With HISS, we obtain for a near-interface Ge dangling bond backed by three O, GeO₂ on Ge(001) (3.7 Å into the amorphous GeO2 from interface 2, total charge 0, reaction: Ge-Cl + H2O → Ge-OH + HCl) (remark: one path at one site in one model; not checked against measurements) an energy of the initial state relative to the neutral passivated site alone and H2O in the gas of 0.22 eV, an energy of the transition state relative to the neutral passivated site alone and H2O in the gas of 0.94 eV and an energy of the final state relative to the neutral passivated site alone and H2O in the gas of -0.21 eV.
With RPBE, we obtain for Si dangling bond with two Si and one O back bonds near the Si(001)/HfSiO₄ interface (0.6 Å into the Si from interface 2, the lower (001) face of Si against HfSiO4, total charge 0, reaction: Si-F + H2O → Si-OH + HF) (remark: one path at one site in one model; not checked against measurements) an energy of the initial state relative to the neutral passivated site alone and H2O in the gas of 0.17 eV, an energy of the transition state relative to the neutral passivated site alone and H2O in the gas of 1.88 eV and an energy of the final state relative to the neutral passivated site alone and H2O in the gas of 0.92 eV.
With r²SCAN, we obtain for Ge dangling bond with two Ge and one O back bonds near the Ge(001)/Al₂O₃ interface (0.3 Å into the Ge from interface 2, the lower (001) face of Ge against Al2O3, total charge 0, reaction: Ge-H + H2O → Ge-OH + H2) (remark: one path at one site in one model; not checked against measurements) an energy of the initial state relative to the neutral passivated site alone and H2O in the gas of 0.20 eV, an energy of the transition state relative to the neutral passivated site alone and H2O in the gas of 1.87 eV and an energy of the final state relative to the neutral passivated site alone and H2O in the gas of 1.12 eV.